Compound & Symmetry & Functional & Isochoric specific heat at 298 K [J/(g K)] \\
\hline
Li2CaGeO4 & I-42m & DFT-r2SCAN & 0.766 \\
MgS2O6F2 & P-3 & r²SCAN+rVV10 & 0.791 \\
BaCu₂O₂ & I4₁/amd & DFT-r2SCAN & 0.360 \\
Bi₂BrO₄Pr & P4/mmm & DFT-r2SCAN & 0.246 \\
Ca2Mg2As2O & I4/mmm & DFT-r2SCAN & 0.533 \\
LiNdO₄Ti & P4/nmm & DFT-r2SCAN & 0.507 \\
sphalerite-type CdTe & - & r²SCAN+rVV10 & 0.203 \\
Bi₂F₂O₉Rb₂Se₃ & Cm & DFT-r2SCAN & 0.366 \\
F₆LiP & R3̄ & DFT-r2SCAN & 0.930 \\
ClLaO₄S & P2₁/c & DFT-r2SCAN & 0.458 \\
K5CuPoO2 & P4/mmm & r²SCAN+rVV10 & 0.416 \\
F₈SiZn₂ & C2/m & DFT-r2SCAN & 0.692 \\
Cu₂O₂SSeY₂ & P4mm & DFT-r2SCAN & 0.393 \\
K2PtCl6-type Cl₆Rb₂Ti & - & r²SCAN+rVV10 & 0.490 \\
O₂RbYb & R3̄m & DFT-r2SCAN & 0.300 \\
tetragonal AgI & P4/nmm & r²SCAN+rVV10 & 0.210 \\